First-principles data

We ran r2SCAN on Ti5CN4 [Immm] and found that its DOS within ~0.2 eV of EF is 0.372 states/eV per atom. When AgAu2 [Immm] is calculated with PBE, the DOS within ~0.2 eV of EF is 0.258 states/eV per atom and the average Fermi velocity is 12.25 10⁵ m/s. When the (10-10) surface of HfTi2N3 [P-3m1] (slab thickness = 5.3 Å) is calculated with r2SCAN+SOC, the DOS within ~0.2 eV of EF is 0.398 states/eV per atom. When In2PSb [P3m1] is calculated with PBEsol, the DOS within ~0.2 eV of EF is 0.058 states/eV per atom. When the (10-10) surface of hcp Ru [P63/mmc] (11.8 Å film) is calculated with PBE, the DOS within ~0.2 eV of EF is 1.209 states/eV per atom. We ran PBE on Nb2AsP [Imm2] (remark: doubtful) and found that its DOS within ~0.2 eV of EF is 0.176 states/eV per atom and its average Fermi velocity is 3.099 10⁵ m/s. When a (110)-oriented film of InP (t ≈ 10 Å, outermost In atoms replaced with Ga) is calculated with PBE (remark: doubtful), the DOS within ~0.2 eV of EF is 0.523 states/eV per atom. When CrSi2-type NbGe2 is calculated with PBE, the DOS within ~0.2 eV of EF is 0.447 states/eV per atom.